- Mo12PtSi3 (Pmmm, orthorhombic), neutral carbon interstitial defect, 32-atom cell, from the pure elements: r2SCAN formation energy 2.96 eV
- ScHfSb (P4/nmm, tetragonal), germanium substitutional on antimony, 1 in 8: N12 density of states within about 0.4 eV of the Fermi level 0.797 states/eV per atom
- Sr3Co2O4Cl2, (101) thin film, about 8 Å thick, with Mn for the outermost Co: GAM density of states within about 0.2 eV of the Fermi level 0.362 states/eV per atom, spin polarisation near the Fermi level -80.81 %, largest spin moment on one atom 4.310 μB
- SrCu3O4 (Pm-3n, cubic), indium substitutional on copper, 1 in 12: BEEF-vdW density of states within about 0.4 eV of the Fermi level 0.402 states/eV per atom
- Cu2HgGeSSe3 (Cm, monoclinic): HSE06 calculated band gap 0.67 eV
- ordered Sc0.25Ga0.25In0.5N (Pm, monoclinic): r2SCAN mean electronic relative permittivity 6.417, long-wavelength refractive index (mean over directions) 2.533
- TlSe-type In0.5Ga0.5Te (I4/mcm, tetragonal): r2SCAN (remark: doubtful: the gap is so narrow that the bands may be crossed or inverted) calculated smallest direct gap 0.069 eV
- NbMoCr2C2 (P4mm, tetragonal): MACE-MPA-0 (machine-learned potential) volume 11.3 Å³ per atom
- Ca2NiCuSn4 (Amm2, orthorhombic), (010) surface, 10.9 Å film: LDA density of states within about 0.2 eV of the Fermi level 0.480 states/eV per atom
- CrTi3C3N (Cm, monoclinic), neutral vacant nitrogen site, 32-atom cell: HISS net spin moment of the cell 0.271 μB, largest spin moment on one atom 2.312 μB
- Nb2TiVS8 (Cmmm, orthorhombic): HSE06 calculated band gap 0.00 eV
- SrMnF6 (R-3m): HSE06 calculated band gap 5.37 eV
- Ta2PdAl3 (P6_3/mmc, hexagonal), neutral vacant aluminum site, 36-atom cell: r2SCAN density of states within about 0.4 eV of the Fermi level 0.493 states/eV per atom
- MoSi2 (Pnma, orthorhombic), (001) surface, 8.4 Å film: HISS (remark: doubtful: it includes the strain energy of another functional's geometry) surface energy 3.03 J/m²
- YZn4Ga (Cmmm, orthorhombic): LDA density of states within about 0.4 eV of the Fermi level 0.298 states/eV per atom
- K2TeBr6 (P2_1/c, monoclinic), sulfur substitutional on bromine (site 2 of 3), 1 in 24: r2SCAN substitution energy 2.19 eV